Computed values

PET-OMat-S (machine-learned potential) run on CaCu5-type YCo5, ε_[11-20] = +1%, uniaxial finished: total energy per atom referenced to zero strain = 0.565 meV/atom, uniaxial stress (tension positive) = 1.275 GPa
EAM (force field) run on Ta6WMo (I4/mmm, tetragonal), ε_biax = +1% in the (110) plane finished: total energy per atom referenced to zero strain = 2.731 meV/atom, avg. in-plane stress (+ = tension) = 2.521 GPa
CHGNet 0.3.0 (machine-learned potential) run on CsScMnI6 (P312, trigonal), ε_biax = -1.5% in the (0001) plane finished: total energy per atom referenced to zero strain = 0.891 meV/atom, avg. in-plane stress (+ = tension) = -0.197 GPa
rev-vdW-DF2 run on zirconium pentatelluride (Cmcm, orthorhombic), ε_[001] = +0.75%, uniaxial finished: total energy per atom referenced to zero strain = 0.381 meV/atom, uniaxial stress (tension positive) = 0.465 GPa
GGA-PBEsol run on strontium orthogermanate (Fddd, orthorhombic), ε_[100] = +0.8%, uniaxial finished: total energy per atom referenced to zero strain = 0.312 meV/atom, uniaxial stress (tension positive) = 0.932 GPa
MACE-MPA-0+D3(BJ) (machine-learned potential) run on HP1-silicon disulfide (P2_1/c, monoclinic), ε_[001] = -1.2%, uniaxial finished: total energy per atom referenced to zero strain = 0.707 meV/atom, uniaxial stress (tension positive) = -0.798 GPa
LDA run on InBiSe2 (R3m, rhombohedral), ε_[1-100] = +0.5%, uniaxial finished: total energy per atom referenced to zero strain = 0.095 meV/atom, uniaxial stress (tension positive) = 0.229 GPa
GGA-PBEsol run on silicon pyrophosphate (P6_3/m, hexagonal), ε_biax = +1% in the (0001) plane finished: total energy per atom referenced to zero strain = 0.663 meV/atom, avg. in-plane stress (+ = tension) = 1.406 GPa